Computed values

Within HSE06-D3(BJ) on r²SCAN+rVV10 geometries, a bilayer of H-MoSeTe (Se-Mo-Te from the bottom) sliding from AbA BaB to AbA CbC stacking (atomic planes listed from the bottom, A/B/C for anions and a/b/c for cations) (remark: not checked against measurements) is found to have a change in the vacuum-to-vacuum electric potential difference, top minus bottom of -39.7 mV and a 2D switchable OOP polarization (half the absolute change in dipole moment per area) of 0.176 pC/m.